First-principles data

Crystal; Symmetry; System; Functional; Remark; Result; experimental value
TeSe2; C2/m; +2% uniaxial strain along [001]; r2SCAN+D3(BJ); -; lowest zone-centre optic mode frequency (negative when imaginary) -80.74 cm-1; -
Cu2InBTe4; I-4; -; r2SCAN+SOC; doubtful: it includes the strain energy of another functional's geometry; formation energy from the elements -0.09 eV/atom; -
ordered Mg0.5Cd0.5S; P3m1; uniaxial strain ε = -3% along [1-100]; CHGNet 0.3.0+D3(BJ) (machine-learned potential); -; "strain-induced change in total energy 1.382 meV per atom; σ (uniaxial, tension positive) -0.639 GPa"; -
silver thiophosphate; Pmn2_1; -; DFT-PBEsol; -; formation energy from the elements -0.20 eV/atom; -
4H-silicon carbide; -; under an applied pressure of 7.5 GPa; DFT-r2SCAN; -; "C33 623.6 GPa; C44 177.3 GPa; VRH Poisson's ratio 0.178; longitudinal sound velocity v_l (polycrystalline) 12.70 km/s; shear sound speed (polycrystalline) 7.950 km/s; elastic-constant Debye temperature T_D 1210 K"; "SiC (4H, P63mc) at ambient pressure: C33 = 553 GPa (300 K), C44 = 163 GPa (300 K), Poisson's ratio = 0.14, longitudinal speed of sound = 13.5 km/s, Debye temperature = 1300 K (300 K); SiC (phase not stated) at ambient pressure: transverse speed of sound = 7750 m/s (ceramic, ultrasonic pulse-echo)"
B2 MnZn; Pm-3m; -; WC; -; "DOS near E_F (about ±0.2 eV) 0.774 states/eV per atom; ⟨v_F⟩ 3.208 10⁵ m/s; spin polarization near the Fermi level -26.74 %; maximum atom-resolved spin moment 3.159 μB"; Mn0.50Zn0.50 (alloy, β1, CsCl type, Pm-3m): ordered moment = 3.4 μB (for Mn, canted, total Mn moment, neutron diffraction)
Pb2Zn2BiSbF2; P4mm; -; DFT-PBEsol; -; average volume per atom 21.7 Å³ per atom; -
B2AsSb; P-4m2; -; PET-OMAD-S (machine-learned potential); -; "Voigt–Reuss–Hill shear modulus 83.04 GPa; Young's modulus (Voigt–Reuss–Hill average) 200.6 GPa; C11 232.7 GPa; C12 33.36 GPa; C13 74.03 GPa; C33 201.2 GPa"; -
Co3Pt6Cu2Ni; C2/m; -; rVV10; doubtful: it includes the strain energy of another functional's geometry; formation energy from the elements -0.02 eV/atom; -
La2IrAg; R3m; -; DFT-PBEsol; -; "Voigt–Reuss–Hill shear modulus 19.69 GPa; Young's modulus (Voigt–Reuss–Hill average) 52.92 GPa; C11 80.86 GPa; C12 46.88 GPa; C13 45.30 GPa; C33 73.32 GPa"; -
stannite copper zinc germanium sulfide; I-42m; -; SevenNet-0 (machine-learned potential); -; formation energy from the elements -0.46 eV/atom; -
NaVI3; P6_3/mmc; -; PBEsol+SOC; not the ground state; "maximum atom-resolved spin moment 2.607 μB; maximum absolute local orbital moment 0.027 μB"; -
Ba2CN2Br2; C2/m; -1.5% biaxial strain in the (001) plane, other dimensions held; DD-RSH-CAM+SOC; -; calculated VBM–CBM gap 6.49 eV; -
ordered Mg0.5Cd0.5PbP2; I-4; -; TPSS; -; calculated VBM–CBM gap 0.15 eV; -
CuNiGaAl; P4mm; -; DFT-PBEsol; -; "ρ_0λ averaged over transport directions 10.34 10⁻¹⁶ Ω m²; basal-plane resistivity scaling figure of merit (ρ_0λ) 9.528 10⁻¹⁶ Ω m²; c-axis resistivity–mean free path product 12.48 10⁻¹⁶ Ω m²; VRH Poisson's ratio 0.347; longitudinal sound velocity v_l (polycrystalline) 5.428 km/s; shear sound speed (polycrystalline) 2.628 km/s"; -
In5AlSb6; P3m1; -; DFT-r2SCAN; -; "lowest zone-centre optic mode frequency (negative when imaginary) 23.54 cm-1; lattice thermal conductivity at 300 K, averaged over x, y and z 10.87 W/m-K; κ_ph(300 K) perpendicular to the c axis 12.20 W/m-K; isotopically pure lattice thermal conductivity κ_pure at 300 K, averaged over x, y and z 10.94 W/m-K"; -
HfNi2Cu; I4/mmm; -; DFT (LDA); -; average volume per atom 12.4 Å³ per atom; -
ordered MgS0.2Se0.8; I4/mmm; +1.5% biaxial strain parallel to (001); DFT-PBEsol; -; calculated VBM–CBM gap 1.78 eV; -
CdBr3; C2; -; DFT-PBEsol; -; calculated VBM–CBM gap 2.22 eV; -
Cu3Zn; P-6m2; -; rMS-RPBEl; -; average volume per atom 12.0 Å³ per atom; -
ordered Mg0.5Zn0.5S0.25Te0.5Se0.25; Pm; constrained to the Cd2Zn2STe2Se lattice; DFT-HSE06; -; calculated E_g (direct) 1.752 eV; -
Be2Hg2ZnS5; I-4m2; -3.6% uniaxial strain along [110]; DFT-PBEsol; -; calculated VBM–CBM gap 0.93 eV; -
MgSc4Zr; P4/mmm; -; MACE-MPA-0 (machine-learned potential); without LO-TO splitting; top zone-centre optical mode 208 cm-1; -
ordered ScPt2Zn0.5Cd0.5; Cmmm; -; DFT-r2SCAN; -; "mass per unit volume 13.33 g/cm^3; avg. NN distance r_NN 2.797 Å; unit-cell edge length a 5.876 Å; lattice parameter b 7.544 Å; c lattice constant 5.890 Å; Zn–neighbour distance averaged over the 12 closest atoms 2.838 Å"; -
Ag2Ga2GeO6; C2/m; -; DFT-r2SCAN; -; electron band mass 0.40 m₀; -
ordered Mg0.75Hg0.25S; Cmmm; -; DFT-r2SCAN; -; formation energy from the elements -1.22 eV/atom; -
A15 Mo3Sn; Pm-3n; -0.8% biaxial strain in the (110) plane; DFT-HSE06; without LO-TO splitting; top zone-centre optical mode 259 cm-1; -
SnGe8Si3; Pmm2; -; vdW-DF-cx; doubtful: it includes the strain energy of another functional's geometry; formation energy from the elements 0.04 eV/atom; -
Sc2Pd3Pt; R-3m; -; PBEsol+SOC; -; DOS near E_F (about ±0.2 eV) 0.734 states/eV per atom; -
AgCu8; I4/mmm; +2.4% biaxial strain parallel to (001); DFT-r2SCAN; doubtful: the k-mesh, or the interpolation on it, may be too coarse; DOS near E_F (about ±0.2 eV) 0.284 states/eV per atom; -
VPbO2; R-3m; -; DFT-r2SCAN; -; lowest zone-centre optic mode frequency (negative when imaginary) 35.15 cm-1; -
ordered In0.5Al2.5N2As; R3; +2.4% biaxial strain parallel to (0001); PBE0; -; calculated VBM–CBM gap 2.25 eV; -